Compound, Case, Functional, Remark, Result
As_Pt defect 4.0 Å beneath the Si-terminated (011) surface of PtSi, cell edges b₀ < a₀ < c₀, rev-vdW-DF2, this method missed its lab check on pure metals, "substitution energy of As for Pt (As referenced to gas-phase AsH3 minus 3/2 H2, Pt to solid Pt) 2.28 eV"
Ga in place of one Al atom 2.1 Å below the Al/Co-terminated CoAl(110) surface, -, rev-vdW-DF2, "this method missed its lab check on pure metals; run without spin, though it may be magnetic", "substitution energy of Ga for Al (Ga referenced to gas-phase GaH3 minus 3/2 H2, Al to solid Al) -0.91 eV; E_seg (vs. equivalent site 4.1 Å deep, negative when this site is preferred) -0.06 eV"
Ti in place of one Rh atom 3.3 Å below the Si-terminated MnP-type RhSi(011) surface, axes b < a < c, BEEF-vdW on rescaled rev-vdW-DF2 geometries, the same calculation in rev-vdW-DF2 missed its lab check on pure metals, E_f(Ti_Rh) with respect to solid Ti and Rh 0.84 eV
Cl substituting for one Ru atom at a depth of 4.6 Å in Ru(10-10), -, BEEF-vdW on rescaled rev-vdW-DF2 geometries, the same calculation in rev-vdW-DF2 missed its lab check on pure metals, formation energy of substitutional Cl on the Ru site relative to HCl(g) − 1/2 H2(g) and Ru(s) 4.55 eV
one As atom filling a single Ni vacancy 0.5 Å beneath the Ni/Si-terminated (111) facet of NiSi, "b < a < c setting, As relaxes off-site", rev-vdW-DF2, this method missed its lab check on pure metals, E_f(As_Ni) vs. AsH3(g) − 3/2 H2(g) and FM solid Ni -0.12 eV
Ru in place of one Co atom in the top plane of the ferromagnetic Co(0001) surface, -, RPBE on rescaled rev-vdW-DF2 geometries, the same calculation in rev-vdW-DF2 missed its lab check on pure metals, "Ru_Co defect formation energy (μ_Ru from solid Ru, μ_Co from ferromagnetic bulk Co) 0.57 eV; E_seg (vs. equivalent site 4.0 Å deep, negative when this site is preferred) -0.11 eV"
N in place of one Rh atom in the top plane of the Rh(110) surface, N relaxes off the site, BEEF-vdW on rescaled rev-vdW-DF2 geometries, "the same calculation in rev-vdW-DF2 missed its lab check on pure metals; metastable, as the impurity lies lower away from the site", "substitution energy of N for Rh (N referenced to gas-phase NH3 minus 3/2 H2, Rh to solid Rh) 1.38 eV; E_seg (vs. equivalent site 5.2 Å deep, negative when this site is preferred) -2.04 eV"
N_Zr defect 1.1 Å beneath the Si-terminated (021) surface of ZrSi2, "axes c < a < b, N relaxes off the site", r2SCAN+rVV10 on rescaled rev-vdW-DF2 geometries, "the same calculation in rev-vdW-DF2 missed its lab check on pure metals; metastable, as a structure with a displaced host atom lies lower", "substitution energy of N for Zr (N referenced to gas-phase NH3 minus 3/2 H2, Zr to solid Zr) 3.70 eV; E_seg (vs. equivalent site 4.6 Å deep, negative when this site is preferred) -1.05 eV"
Cu substituting for one Si atom at a depth of 1.9 Å in Si-terminated NbSi2(10-12), -, RPBE on rescaled rev-vdW-DF2 geometries, the same calculation in rev-vdW-DF2 missed its lab check on pure metals, "E_f(Cu_Si) with respect to solid Cu and Si 1.50 eV; E_seg (vs. equivalent site 4.1 Å deep, negative when this site is preferred) 0.02 eV"
Hf substituting for one Cu atom at a depth of 5.4 Å in Cu(100), -, RPBE on rescaled rev-vdW-DF2 geometries, the same calculation in rev-vdW-DF2 missed its lab check on pure metals, E_f(Hf_Cu) with respect to solid Hf and Cu 0.15 eV
one titanium atom incorporated on the tungsten sublattice of tetragonal WSi2 at 1.2 Å below the silicon-terminated (112) face, -, BEEF-vdW on rescaled rev-vdW-DF2 geometries, the same calculation in rev-vdW-DF2 missed its lab check on pure metals, "E_f(Ti_W) with respect to solid Ti and W -0.58 eV; E_seg (vs. equivalent site 5.1 Å deep, negative when this site is preferred) -0.30 eV"
Cu in place of one Al atom 1.1 Å below the Al-terminated Al3Ta(110) surface, -, r2SCAN+rVV10 on rescaled rev-vdW-DF2 geometries, the same calculation in rev-vdW-DF2 missed its lab check on pure metals, "E_f(Cu_Al) with respect to solid Cu and Al 0.92 eV; E_seg (vs. equivalent site 4.0 Å deep, negative when this site is preferred) 0.14 eV"
one Sn atom filling a single Ir vacancy 2.3 Å beneath the Al/Ir-terminated (110) facet of IrAl, -, rev-vdW-DF2, this method missed its lab check on pure metals, "E_f(Sn_Ir) with μ_Sn from solid α-Sn and μ_Ir from solid Ir 2.80 eV; E_seg (vs. equivalent site 4.4 Å deep, negative when this site is preferred) -1.18 eV"
Pd_Ti defect 1.8 Å beneath the Si-terminated (111) surface of C54-TiSi2, c > b > a cell setting, RPBE on rescaled rev-vdW-DF2 geometries, the same calculation in rev-vdW-DF2 missed its lab check on pure metals; the clean surface is partly reconstructed, "E_f(Pd_Ti) with respect to solid Pd and Ti 1.19 eV; E_seg (vs. equivalent site 4.7 Å deep, negative when this site is preferred) -0.37 eV"
B substituting for one Pt atom at a depth of 2.3 Å in Pt(111), boron relaxes away from the ideal site, rev-vdW-DF2, this method missed its lab check on pure metals, "substitution energy of B for Pt (B referenced to gas-phase BH3 minus 3/2 H2, Pt to solid Pt) -1.45 eV; E_seg (vs. equivalent site 4.6 Å deep, negative when this site is preferred) -0.56 eV"
substitutional Pt at a top-layer Si site of the Si-terminated TaSi2(10-12) surface, -, r2SCAN+rVV10 on rescaled rev-vdW-DF2 geometries, the same calculation in rev-vdW-DF2 missed its lab check on pure metals, "E_f(Pt_Si) with respect to solid Pt and Si 0.91 eV; E_seg (vs. equivalent site 4.2 Å deep, negative when this site is preferred) -0.12 eV"
Sb substituting for one Mo atom at a depth of 4.4 Å in Mo(110), -, RPBE on rescaled rev-vdW-DF2 geometries, the same calculation in rev-vdW-DF2 missed its lab check on pure metals, "substitution energy of Sb for Mo (Sb referenced to gas-phase SbH3 minus 3/2 H2, Mo to solid Mo) -0.16 eV"
Ga substituting for one Ta atom at a depth of 4.6 Å in Ta(110), -, BEEF-vdW on rescaled rev-vdW-DF2 geometries, the same calculation in rev-vdW-DF2 missed its lab check on pure metals, "substitution energy of Ga for Ta (Ga referenced to gas-phase GaH3 minus 3/2 H2, Ta to solid Ta) -1.53 eV"
Al in place of one Ti atom 4.2 Å below the Al-terminated γ-TiAl(110) surface, indices given with respect to the four-atom unit cell, rev-vdW-DF2, this method missed its lab check on pure metals, E_f(Al_Ti) with respect to solid Al and Ti 0.11 eV
one P atom filling a single Al vacancy 2.5 Å beneath the Al/Sc-terminated (111) facet of Al3Sc, -, r2SCAN+rVV10 on rescaled rev-vdW-DF2 geometries, the same calculation in rev-vdW-DF2 missed its lab check on pure metals, "substitution energy of P for Al (P referenced to gas-phase PH3 minus 3/2 H2, Al to solid Al) -0.44 eV; E_seg (vs. equivalent site 4.9 Å deep, negative when this site is preferred) -0.31 eV"
"P-doped ferromagnetic Ni(100) (one Ni site substituted, 1.7 Å below the surface)", -, r2SCAN+rVV10 on rescaled rev-vdW-DF2 geometries, the same calculation in rev-vdW-DF2 missed its lab check on pure metals, "E_f(P_Ni) vs. PH3(g) − 3/2 H2(g) and FM solid Ni -1.02 eV; E_seg (vs. equivalent site 5.2 Å deep, negative when this site is preferred) 0.10 eV"
one Ta atom filling a single Al vacancy 4.2 Å beneath the Al/Ni-terminated (110) facet of NiAl, -, RPBE on rescaled rev-vdW-DF2 geometries, the same calculation in rev-vdW-DF2 missed its lab check on pure metals, E_f(Ta_Al) with respect to solid Ta and Al 1.28 eV
Zn substituting for Ta in amorphous TaN, arithmetic mean over sites, PBEsol on r2SCAN geometries, not checked against measurements; a learned potential made the glass, "ΔE_sub, reference: bulk Zn, bulk Ta 2.18 eV"
one N atom filling a single Rh vacancy 0.2 Å beneath the Al/Rh-terminated (110) facet of RhAl, nitrogen relaxes away from the ideal site, RPBE on rescaled rev-vdW-DF2 geometries, "the same calculation in rev-vdW-DF2 missed its lab check on pure metals; metastable, as the impurity lies lower away from the site", "substitution energy of N for Rh (N referenced to gas-phase NH3 minus 3/2 H2, Rh to solid Rh) 3.41 eV; E_seg (vs. equivalent site 4.3 Å deep, negative when this site is preferred) -1.04 eV"
As in place of one N atom 2.4 Å below the N-terminated ε-TaN(10-11) surface, -, RPBE on rescaled rev-vdW-DF2 geometries, the same calculation in rev-vdW-DF2 missed its lab check on pure metals, "substitution energy (As taken from gaseous AsH3 minus 3/2 H2, N returned to gaseous NH3 minus 3/2 H2) 4.23 eV; E_seg (vs. equivalent site 4.8 Å deep, negative when this site is preferred) -0.15 eV"
Ru substituting for one Pd atom at a depth of 3.9 Å in Pd(100), -, BEEF-vdW on rescaled rev-vdW-DF2 geometries, the same calculation in rev-vdW-DF2 missed its lab check on pure metals, E_f(Ru_Pd) with respect to solid Ru and Pd 0.53 eV
Ti substituting for one W atom at a depth of 4.6 Å in W(100), -, RPBE on rescaled rev-vdW-DF2 geometries, the same calculation in rev-vdW-DF2 missed its lab check on pure metals, E_f(Ti_W) with respect to solid Ti and W -0.41 eV
Ga substituting for one Mo atom at a depth of 4.6 Å in Si-terminated hexagonal MoSi2(10-11), -, rev-vdW-DF2, this method missed its lab check on pure metals, "substitution energy of Ga for Mo (Ga referenced to gas-phase GaH3 minus 3/2 H2, Mo to solid Mo) 2.35 eV"
Mo_Co defect 0.7 Å beneath the Si-terminated (111) surface of CoSi2, -, BEEF-vdW on rescaled rev-vdW-DF2 geometries, the same calculation in rev-vdW-DF2 missed its lab check on pure metals; the thin clean slab is slightly more stable with its upper planes slid, "Mo_Co defect formation energy (μ_Mo from solid Mo, μ_Co from ferromagnetic bulk Co) 1.43 eV"
substitutional N on one Al site 2.3 Å below the Al-terminated θ-CuAl2(001) surface, nitrogen relaxes away from the ideal site, RPBE on rescaled rev-vdW-DF2 geometries, "the same calculation in rev-vdW-DF2 missed its lab check on pure metals; metastable, as a structure with a displaced host atom lies lower", "substitution energy of N for Al (N referenced to gas-phase NH3 minus 3/2 H2, Al to solid Al) 1.42 eV"
W substituting for Ti in amorphous Ti42C17N41, arithmetic mean over sites, PBEsol on r2SCAN geometries, not checked against measurements; a learned potential made the glass, "ΔE_sub, reference: bulk W, bulk Ti 2.16 eV"
one C atom filling a single Si vacancy 3.4 Å beneath the Si/Ti-terminated (210) facet of TiSi, axes b < c < a, RPBE on rescaled rev-vdW-DF2 geometries, the same calculation in rev-vdW-DF2 missed its lab check on pure metals, "formation energy of substitutional C at the Si site with respect to CH4(g) − 2 H2(g) and Si(s) 3.14 eV; E_seg (vs. equivalent site 5.0 Å deep, negative when this site is preferred) -0.20 eV"